DFT results

Ni_ad on free-standing ML 2H-MoS₂ | r2SCAN+rVV10 | charge state with the lowest formation energy at midgap E_F: 0.00 e
interstitial carbon within the layer of free-standing single-layer 2H-WSe₂ | dielectric-dependent range-separated hybrid r2SCAN | charge state with the lowest formation energy at midgap E_F: 0.00 e | upper limit of the stable charge-state range: 1 e | most negative thermodynamically stable charge: 0.00 e
vanadium on W's site in free-standing monolayer WS2 (2H) under 2% biaxial tension | HSE | charge state with the lowest formation energy at midgap E_F: -1 e | upper limit of the stable charge-state range: 0.00 e | most negative thermodynamically stable charge: -1 e